Simulation summary

Q: What does hybrid DFT (HSE06) give for boron replacing germanium or silicon at the interface of C49-TiSi2(010) on Si0.5Ge0.5(001) (incorporated dose: 1.62x10^14 at/cm2) (remark: another sort of site lies lower; an idealized interface; the same calculation in r2SCAN failed its lab check)?
A: The substitutional impurity energy on the silicon site in the bulk region of Si0.5Ge0.5, referenced to the principal interface site is 0.47 eV, the energy relative to the main interface site (Si site, third atomic layer of Si0.5Ge0.5) is 0.00 eV, the site energy when replacing silicon in the second atomic layer of Si0.5Ge0.5, with the main interface site taken as zero is 0.00 eV, the energy of an interstitial at the interface relative to the main interface site is -0.97 eV and the ΔE(X_Si, bulk C49-TiSi2), referenced to the main interface site is -0.36 eV.

Q: What does DFT (r2SCAN) give for interfacial Ge_Si in the graded model of SiO2 on Si(111) (incorporated dose: 1.95x10^14 at/cm2) (remark: energies inside the oxide are probably several eV too high; an idealized interface; this method failed its lab check)?
A: The substitutional impurity energy on the oxygen site in the bulk region of SiO2, referenced to the principal interface site is 2.80 eV.

Q: What does hybrid DFT (HSE06) give for Pt substituting for Ni at the NiGe(212)/Ge(001) interface (incorporated dose: 1.55x10^14 at/cm2) (remark: the contact is strongly strained; an idealized interface; the same calculation in r2SCAN failed its lab check)?
A: The site energy when replacing nickel in the second atomic layer of NiGe, with the main interface site taken as zero is 0.00 eV, the energy relative to the main interface site (Ni site, third atomic layer of NiGe) is 0.07 eV and the substitutional impurity energy on the nickel site in the bulk region of NiGe, referenced to the principal interface site is 0.15 eV.

Q: What does DFT (r2SCAN) give for zinc substituted for gallium or indium at the interface between In0.5Ga0.5As and the InP(001) substrate (incorporated dose: 1.43x10^14 at/cm2)?
A: The substitutional impurity energy on the indium site in the bulk region of In0.5Ga0.5As, referenced to the principal interface site is -0.01 eV and the substitutional impurity energy on the gallium site in the bulk region of In0.5Ga0.5As, referenced to the principal interface site is -0.04 eV.